DFT results

crystal  space group  functional  result
LaRhPO  #129  r2SCAN  Drude plasma frequency 3.42 eV; Fermi velocity vF (rms) 5.02 ×10⁵ m/s; product of resistivity and mean free path 21.9 ×10⁻¹⁶ Ω m²; lowest free-carrier plasma energy 0.28 eV; largest principal plasma frequency 4.18 eV; product of resistivity and electron mean free path along the most favourable axis 14.7 ×10⁻¹⁶ Ω m²
AgZn₅Al₄  #12  r2SCAN  Drude plasma frequency 8.70 eV; Fermi velocity vF (rms) 12.4 ×10⁵ m/s; product of resistivity and mean free path 8.55 ×10⁻¹⁶ Ω m²; lowest free-carrier plasma energy 8.04 eV; largest principal plasma frequency 9.17 eV; product of resistivity and electron mean free path along the most favourable axis 7.88 ×10⁻¹⁶ Ω m²
Mo₄FeB₃  #140  r2SCAN  Drude plasma frequency 3.07 eV; Fermi velocity vF (rms) 2.97 ×10⁵ m/s; product of resistivity and mean free path 16.5 ×10⁻¹⁶ Ω m²; lowest free-carrier plasma energy 2.87 eV; largest principal plasma frequency 3.16 eV; product of resistivity and electron mean free path along the most favourable axis 15.6 ×10⁻¹⁶ Ω m²
FeZn₅  #8  r2SCAN  Drude plasma frequency 6.06 eV; Fermi velocity vF (rms) 7.03 ×10⁵ m/s; product of resistivity and mean free path 12.7 ×10⁻¹⁶ Ω m²; lowest free-carrier plasma energy 5.79 eV; largest principal plasma frequency 6.31 eV; product of resistivity and electron mean free path along the most favourable axis 10.9 ×10⁻¹⁶ Ω m²
Sr4SnRuO8  P4/mmm  r2SCAN  Drude plasma frequency 1.71 eV; Fermi velocity vF (rms) 3.05 ×10⁵ m/s; product of resistivity and mean free path 59.1 ×10⁻¹⁶ Ω m²; lowest free-carrier plasma energy 0.02 eV; largest principal plasma frequency 2.09 eV; product of resistivity and electron mean free path along the most favourable axis 39.4 ×10⁻¹⁶ Ω m²
HfTiMoZn  #99  r2SCAN  Drude plasma frequency 4.50 eV; Fermi velocity vF (rms) 3.90 ×10⁵ m/s; product of resistivity and mean free path 10.0 ×10⁻¹⁶ Ω m²; lowest free-carrier plasma energy 3.67 eV; largest principal plasma frequency 4.85 eV; product of resistivity and electron mean free path along the most favourable axis 8.63 ×10⁻¹⁶ Ω m²
Mg₂PdAu  #225  r2SCAN  Drude plasma frequency 8.21 eV; Fermi velocity vF (rms) 11.9 ×10⁵ m/s; product of resistivity and mean free path 8.82 ×10⁻¹⁶ Ω m²
SrFeAl₉  #194  r2SCAN  Drude plasma frequency 3.69 eV; Fermi velocity vF (rms) 5.88 ×10⁵ m/s; product of resistivity and mean free path 22.6 ×10⁻¹⁶ Ω m²; lowest free-carrier plasma energy 3.48 eV; largest principal plasma frequency 4.09 eV; product of resistivity and electron mean free path along the most favourable axis 19.3 ×10⁻¹⁶ Ω m²
Pd₂Pt₃Sb₂  #12  r2SCAN  Drude plasma frequency 4.23 eV; Fermi velocity vF (rms) 5.55 ×10⁵ m/s; product of resistivity and mean free path 16.1 ×10⁻¹⁶ Ω m²; lowest free-carrier plasma energy 3.54 eV; largest principal plasma frequency 4.83 eV; product of resistivity and electron mean free path along the most favourable axis 12.6 ×10⁻¹⁶ Ω m²
Fe₄Rh₅In  #123  r2SCAN  Drude plasma frequency 3.17 eV; Fermi velocity vF (rms) 3.04 ×10⁵ m/s; product of resistivity and mean free path 19.1 ×10⁻¹⁶ Ω m²; lowest free-carrier plasma energy 0.49 eV; largest principal plasma frequency 3.87 eV; product of resistivity and electron mean free path along the most favourable axis 12.9 ×10⁻¹⁶ Ω m²
LaAuZnGe₂  #119  r2SCAN  Drude plasma frequency 3.67 eV; Fermi velocity vF (rms) 6.43 ×10⁵ m/s; product of resistivity and mean free path 25.5 ×10⁻¹⁶ Ω m²; lowest free-carrier plasma energy 3.19 eV; largest principal plasma frequency 3.89 eV; product of resistivity and electron mean free path along the most favourable axis 23.6 ×10⁻¹⁶ Ω m²
Pd₃Cu₁₂Au  #123  r2SCAN  Drude plasma frequency 6.48 eV; Fermi velocity vF (rms) 7.81 ×10⁵ m/s; product of resistivity and mean free path 10.1 ×10⁻¹⁶ Ω m²; lowest free-carrier plasma energy 6.35 eV; largest principal plasma frequency 6.54 eV; product of resistivity and electron mean free path along the most favourable axis 9.91 ×10⁻¹⁶ Ω m²
La6Rh2IrN  R3  r2SCAN  Drude plasma frequency 0.87 eV; Fermi velocity vF (rms) 1.69 ×10⁵ m/s; product of resistivity and mean free path 125 ×10⁻¹⁶ Ω m²; lowest free-carrier plasma energy 0.57 eV; largest principal plasma frequency 0.98 eV; product of resistivity and electron mean free path along the most favourable axis 102 ×10⁻¹⁶ Ω m²
Ba₂Pd₆ZnBi  #12  r2SCAN  Drude plasma frequency 2.31 eV; Fermi velocity vF (rms) 3.24 ×10⁵ m/s; product of resistivity and mean free path 33.8 ×10⁻¹⁶ Ω m²; lowest free-carrier plasma energy 1.70 eV; largest principal plasma frequency 2.71 eV; product of resistivity and electron mean free path along the most favourable axis 27.0 ×10⁻¹⁶ Ω m²
La₆AlTe₂  #189  r²SCAN+rVV10  Drude plasma frequency 2.09 eV; Fermi velocity vF (rms) 2.72 ×10⁵ m/s; product of resistivity and mean free path 32.4 ×10⁻¹⁶ Ω m²; lowest free-carrier plasma energy 1.63 eV; largest principal plasma frequency 2.81 eV; product of resistivity and electron mean free path along the most favourable axis 18.9 ×10⁻¹⁶ Ω m²
Nb₆NiRu  #139  r2SCAN  Drude plasma frequency 4.29 eV; Fermi velocity vF (rms) 3.14 ×10⁵ m/s; product of resistivity and mean free path 10.4 ×10⁻¹⁶ Ω m²; lowest free-carrier plasma energy 3.37 eV; largest principal plasma frequency 4.68 eV; product of resistivity and electron mean free path along the most favourable axis 9.07 ×10⁻¹⁶ Ω m²
LuRhGe  #62  r2SCAN  Drude plasma frequency 3.01 eV; Fermi velocity vF (rms) 4.31 ×10⁵ m/s; product of resistivity and mean free path 24.4 ×10⁻¹⁶ Ω m²; lowest free-carrier plasma energy 2.49 eV; largest principal plasma frequency 3.47 eV; product of resistivity and electron mean free path along the most favourable axis 17.9 ×10⁻¹⁶ Ω m²
Y₆Bi₂SbTe₃  #12  r²SCAN+rVV10  Drude plasma frequency 3.99 eV; Fermi velocity vF (rms) 6.85 ×10⁵ m/s; product of resistivity and mean free path 22.0 ×10⁻¹⁶ Ω m²; lowest free-carrier plasma energy 3.73 eV; largest principal plasma frequency 4.32 eV; product of resistivity and electron mean free path along the most favourable axis 19.3 ×10⁻¹⁶ Ω m²
Ca5Al2  R-3m  r2SCAN  Drude plasma frequency 1.13 eV; Fermi velocity vF (rms) 2.62 ×10⁵ m/s; product of resistivity and mean free path 125 ×10⁻¹⁶ Ω m²; lowest free-carrier plasma energy 1.00 eV; largest principal plasma frequency 1.19 eV; product of resistivity and electron mean free path along the most favourable axis 123 ×10⁻¹⁶ Ω m²
ScIr₃B₄  #176  r2SCAN  Drude plasma frequency 2.00 eV; Fermi velocity vF (rms) 4.08 ×10⁵ m/s; product of resistivity and mean free path 53.9 ×10⁻¹⁶ Ω m²; lowest free-carrier plasma energy 1.81 eV; largest principal plasma frequency 2.32 eV; product of resistivity and electron mean free path along the most favourable axis 43.5 ×10⁻¹⁶ Ω m²
NdFe₄B₄  #86  r2SCAN  Drude plasma frequency 1.15 eV; Fermi velocity vF (rms) 1.20 ×10⁵ m/s; product of resistivity and mean free path 48.3 ×10⁻¹⁶ Ω m²; lowest free-carrier plasma energy 1.09 eV; largest principal plasma frequency 1.25 eV; product of resistivity and electron mean free path along the most favourable axis 44.2 ×10⁻¹⁶ Ω m²
Y₃Pt₂Ga₇  #65  r2SCAN  Drude plasma frequency 4.38 eV; Fermi velocity vF (rms) 6.30 ×10⁵ m/s; product of resistivity and mean free path 17.2 ×10⁻¹⁶ Ω m²; lowest free-carrier plasma energy 2.57 eV; largest principal plasma frequency 5.07 eV; product of resistivity and electron mean free path along the most favourable axis 13.1 ×10⁻¹⁶ Ω m²
ZnZr6N4  Cmcm  r2SCAN  Drude plasma frequency 3.15 eV; Fermi velocity vF (rms) 4.01 ×10⁵ m/s; product of resistivity and mean free path 21.9 ×10⁻¹⁶ Ω m²; lowest free-carrier plasma energy 2.01 eV; largest principal plasma frequency 3.65 eV; product of resistivity and electron mean free path along the most favourable axis 17.1 ×10⁻¹⁶ Ω m²
Y₂Zn₃Si  #26  r2SCAN  Drude plasma frequency 2.21 eV; Fermi velocity vF (rms) 3.70 ×10⁵ m/s; product of resistivity and mean free path 42.8 ×10⁻¹⁶ Ω m²; lowest free-carrier plasma energy 1.29 eV; largest principal plasma frequency 2.60 eV; product of resistivity and electron mean free path along the most favourable axis 32.4 ×10⁻¹⁶ Ω m²
BaScSb  #129  r²SCAN+rVV10  Drude plasma frequency 1.78 eV; Fermi velocity vF (rms) 2.59 ×10⁵ m/s; product of resistivity and mean free path 46.6 ×10⁻¹⁶ Ω m²; lowest free-carrier plasma energy 1.65 eV; largest principal plasma frequency 1.84 eV; product of resistivity and electron mean free path along the most favourable axis 45.9 ×10⁻¹⁶ Ω m²
BaPdAgSb₂  #119  r²SCAN+rVV10  Drude plasma frequency 4.03 eV; Fermi velocity vF (rms) 7.58 ×10⁵ m/s; product of resistivity and mean free path 23.3 ×10⁻¹⁶ Ω m²; lowest free-carrier plasma energy 3.97 eV; largest principal plasma frequency 4.07 eV; product of resistivity and electron mean free path along the most favourable axis 23.3 ×10⁻¹⁶ Ω m²
CaMg₄Zn₂  #136  r2SCAN  Drude plasma frequency 4.90 eV; Fermi velocity vF (rms) 6.07 ×10⁵ m/s; product of resistivity and mean free path 13.8 ×10⁻¹⁶ Ω m²; lowest free-carrier plasma energy 4.58 eV; largest principal plasma frequency 5.46 eV; product of resistivity and electron mean free path along the most favourable axis 11.9 ×10⁻¹⁶ Ω m²
LaNiPdSb₂  #129  r2SCAN  Drude plasma frequency 3.71 eV; Fermi velocity vF (rms) 5.94 ×10⁵ m/s; product of resistivity and mean free path 22.2 ×10⁻¹⁶ Ω m²; lowest free-carrier plasma energy 2.94 eV; largest principal plasma frequency 4.05 eV; product of resistivity and electron mean free path along the most favourable axis 18.2 ×10⁻¹⁶ Ω m²
Sr₂PtZn₄Ge₃  #115  r2SCAN  Drude plasma frequency 3.91 eV; Fermi velocity vF (rms) 5.49 ×10⁵ m/s; product of resistivity and mean free path 21.5 ×10⁻¹⁶ Ω m²; lowest free-carrier plasma energy 2.62 eV; largest principal plasma frequency 4.42 eV; product of resistivity and electron mean free path along the most favourable axis 17.8 ×10⁻¹⁶ Ω m²
SrRhPt₂Ga₄  #166  r2SCAN  Drude plasma frequency 4.69 eV; Fermi velocity vF (rms) 5.68 ×10⁵ m/s; product of resistivity and mean free path 14.9 ×10⁻¹⁶ Ω m²; lowest free-carrier plasma energy 2.39 eV; largest principal plasma frequency 5.49 eV; product of resistivity and electron mean free path along the most favourable axis 11.4 ×10⁻¹⁶ Ω m²
SrCaMgAl  #216  r2SCAN  Drude plasma frequency 4.31 eV; Fermi velocity vF (rms) 6.29 ×10⁵ m/s; product of resistivity and mean free path 17.0 ×10⁻¹⁶ Ω m²
Ba₂Ga₂Ge₂P  #12  r2SCAN  Drude plasma frequency 2.95 eV; Fermi velocity vF (rms) 6.32 ×10⁵ m/s; product of resistivity and mean free path 40.1 ×10⁻¹⁶ Ω m²; lowest free-carrier plasma energy 1.23 eV; largest principal plasma frequency 4.73 eV; product of resistivity and electron mean free path along the most favourable axis 17.1 ×10⁻¹⁶ Ω m²